Formula  Space group  Case  Functional  Mean outward shift of the defect site's first shell of neighbours [Å]  Largest shift of a host atom [Å]
MgCd  P3m1  neutral vacancy on the cadmium sublattice (site 1 of 3), 24-atom cell  DFT-PBE  -0.033  0.083
alpha-diplatinum silicide  -  neutral vacancy on the silicon sublattice, 24-atom cell  DFT-PBEsol  -0.043  0.043
YAl₂Ge₂  P3̄m1  neutral aluminum-on-yttrium antisite defect, 30-atom cell  DFT-PBEsol  -0.140  0.142
Hf2N2O  C2/m  neutral Hf vacancy (next to 4 N and 2 O), 30-atom cell  DFT-PBEsol  0.212  0.798